First-principles data

ScAgSe$_2$ (space group P2$_1$2$_1$2$_1$), (100) face, d$_{slab}$ = 6.0 Å by HISS+SOC -> electron affinity 3.70 eV